DFT results

At the ωB97X-D3(BJ) level, the gas-phase conversion of Ti(CH3)Cl3 to Ti(CH3O)(CH3)Cl2 via protonolysis by CH3OH with release of HCl shows a Ti-O distance (new bond in the first product) of 1.73 Å, a Ti-O Mayer bond order (new bond in the first product) of 1.11, a Hirshfeld charge on the Ti in the first product of 0.51 e, a H-Cl distance (new bond in the second product) of 1.28 Å and a H-Cl Mayer bond order (new bond in the second product) of 0.99.